Calculations on a wurtzite Al0.67Sc0.33N(0001) capacitor with short-circuited Pt(111) electrodes (8 cation planes thick, ordered alloy with zigzag chains of the rarer cation, fcc Pt strained to fit the film, single domain, with 1/3 F added for each outermost cation at its top interface, polarized away from the top interface, planes counted from the interface that the polarization points away from) with r2SCAN+rVV10 (remark: not checked against measurements; an interface reacted) yield an average cation Bader charge in cation layer 1 of 2.24 e, an average cation Bader charge in cation layer 2 of 2.23 e, an average cation Bader charge in cation layer 3 of 2.22 e, an average cation Bader charge in cation layer 4 of 2.23 e, an average cation Bader charge in cation layer 5 of 2.23 e and an average cation Bader charge in cation layer 6 of 2.23 e.